Computed values

a (131) twin boundary containing interstitial H atoms in TiSi2 (Strukturbericht C54) (1.37 nm⁻² solute, setting a < b < c) was studied in DFT (r2SCAN) (remark: not checked against measurements), where its segregation energy at the most favorable site relative to the corresponding bulk TiSi2 site, negative if segregating equals -0.27 eV.